compound & space group & case & functional & remark & result \\
\hline
Ta2V3CN4 & Cm & - & PBE+rVV10L & - & density of states within about 0.2 eV of the Fermi level 0.455 states/eV per atom \\
Al$_3$W$_2$ & No. 69 & - & SCAN & - & density of states within about 0.2 eV of the Fermi level 0.458 states/eV per atom \\
Ag$_5$Ba & No. 191 & - & PBE & doubtful & density of states within about 0.2 eV of the Fermi level 0.532 states/eV per atom \\
InNi$_2$La$_2$ & No. 127 & +4.5% shear deformation between [110] and [001] & r2SCAN & - & density of states within about 0.2 eV of the Fermi level 0.665 states/eV per atom; energy relative to the unstrained cell 5.272 meV/atom; shear stress 1.659 GPa \\